{"compound": "a-InGaZnO₄ model prepared by cooling at 3 K/ps", "system": "O atom (bonded to 3 Ga; 3.68 Å from the defect) at interstitial H (charge +1; as a hydroxyl; nearest metals In at 2.5 Å, In at 2.7 Å, In at 2.7 Å, Zn at 2.7 Å and Ga at 2.7 Å)", "method": "LAK on r2SCAN geometries", "remark": "such values missed their lab check; a learned potential made the glass", "¹⁷O C_Q [MHz]": 5.90}